Simulation summary

crystal; space group; system; theory; remark; result
Nb3Mo2; #139; -; r2SCAN meta-GGA; -; DOS within ~0.4 eV of EF 0.806 states/eV per atom
Li2TaBiO6; #146; titanium replacing tantalum, 1 of 4 replaced; mBJ; -; "M_tot per cell 1 Bohr magnetons; largest atomic spin magnetic moment 0.315 Bohr magnetons"
At2Br; -; two-dimensional crystal; r2SCAN+D4; -; CBM depth below vacuum 4.81 eV
IrRh2In3; #65; -; r2SCAN+SOC; doubtful: it includes the strain energy of another functional's geometry; formation energy -0.39 eV per atom
W3Cr2 (101); #123; 11.9 Å thick; HSE06 hybrid DFT; -; net spin moment 0.35 Bohr magnetons per atom
CdGa2HfO6 (11-20); #164; 5.1 Å thick; HSE06 hybrid DFT; -; surface formation energy 0.89 J/m^2
IrBiO4 (001); #14; 7.3 Å thick; HSE06 hybrid DFT; -; vacuum work function 5.56 eV
Ta2VFe3; #166; tungsten replacing vanadium, 1 of 4 replaced; PBEsol+DMFT; -; "largest paramagnetic-state d-shell local moment at long times 0.684 Bohr magnetons; largest instantaneous d-electron local moment 1.926 Bohr magnetons"
Y3Ag2Al (110); #123; 7.5 Å thick; DFT (PBEsol); -; surface formation energy 1.20 J/m^2
Au6Cu; #123; -; r2SCAN meta-GGA; -; DOS within ~0.4 eV of EF 0.254 states/eV per atom
Sr2CdTeO6 (010); #12; 11.5 Å thick; DFT-LDA; -; CBM depth below vacuum 5.05 eV
EuZn2Ga2; P4/nmm; -; HISS; -; "DOS spin polarization near EF 2.70 %; largest atomic spin magnetic moment 6.953 Bohr magnetons"
TlPb5Sn2S4Se4; #2; dopants far apart; vdW-DF-cx; doubtful: it includes the strain energy of another functional's geometry; pair interaction energy (negative = attractive) -0.073 eV
SnGe15; Amm2; neutral Ge vacancy (site 4 of 11), 32-atom cell, Sn-rich; BEEF-vdW; doubtful: it includes the strain energy of another functional's geometry; defect formation enthalpy ΔHf 1.73 eV
NbIrIn; P-62m; (10-10) surface, 13.3 Å film; DFT (PBEsol); -; surface formation energy 2.15 J/m^2
RbO2F2 (100); #12; 10.0 Å thick; DFT (PBEsol); -; DOS within ~0.2 eV of EF 0.561 states/eV per atom
Nb4Co3Ni5; #38; -; DFT (PBEsol); -; net spin moment 0.09 Bohr magnetons per atom
InYGa; #189; -; PET-OMAD-S (machine-learned potential); -; cell volume per atom 22.2 Å3/atom
PbClI (100); #129; 7.1 Å thick; HISS+SOC; -; CBM depth below vacuum 4.36 eV
HfPtSe2Te2; #164; neutral selenium on the tellurium site, 24-atom supercell; HSE06 hybrid DFT; -; DOS within ~0.4 eV of EF 0.098 states/eV per atom
BaZnAl3 (100); #119; 8.9 Å thick; r2SCAN meta-GGA; -; vacuum work function 3.50 eV
Sc4Al3N7; C2/m; neutral Al vacancy (site 1 of 2), 42-atom cell; HISS; -; "calculated widest gap in the density of states around EF 1.547 eV; calculated occupied-unoccupied gap 0.000 eV; largest atomic spin magnetic moment 0.412 Bohr magnetons"
SnSi8C; #8; -; DFT-LDA; -; calculated E_gap 0.00 eV
Mg2BN2Br; C2/c; (001) surface, 12.2 Å film; DFT (PBEsol); -; CBM depth below vacuum 2.92 eV